Computed values

* ordered In₀.₅Al₀.₅N [#8]: PET-OMat-S+D3(BJ) (machine-learned potential) volume per atom 12.9 Å³ per atom
* Cd₆S₂SeTe₃ [#8]: Stillinger-Weber (force field) volume per atom 29.6 Å³ per atom
* tellurium diiodide [#136]: MACE-MPA-0+D3(BJ) (machine-learned potential) volume per atom 47.4 Å³ per atom
* ordered Ga₀.₅Al₀.₅Bi [#156], under biaxial strain of +2% in the (0001) plane: PET-OMAD-S (machine-learned potential) volume per atom 32.8 Å³ per atom
* NbSSe [#187], under biaxial strain of +0.75% in the (0001) plane: GFN1-xTB (tight binding) volume per atom 16.5 Å³ per atom
* TiNb₃CN₃ [#123], under biaxial strain of -1% in the (001) plane: DFT (r2SCAN) volume per atom 10.4 Å³ per atom
* BiSb7Te12 [R3m], +1% biaxial strain in the (0001) plane: PBE+D3(BJ) volume per atom 32.0 Å³ per atom
* SnSi3C4 [Amm2]: PET-MAD-S 1.6 (machine-learned potential) volume per atom 11.7 Å³ per atom